compound  symmetry  method  result  experiment
SnRuBa2O6  P4/mmm, #123  PBEsol  lattice constant a 4.012 Å; lattice constant c 8.235 Å; density 7.398 g/cm³; mean distance to the nearest neighbour 2.174 Å  -
HfSiO4  Cmmm, #65  GW (G0W0 from PBEsol)  calculated band gap 3.76 eV  HfSiO4 (amorphous): band gap 6.0 eV